* SiH8 [I-4m2], at 2 GPa: MS1 theoretical band gap 7.39 eV
* lithium actinium osmium selenide LiAc₂OsSe₆ [Fm3̄m, No. 225]: PBEsol theoretical band gap 0.00 eV
* BInNSb [P3m1, No. 156]: LAK theoretical band gap 0.00 eV
* ruthenium palladium phosphide RuPdP [F4̄3m, No. 216]: WC theoretical band gap 0.00 eV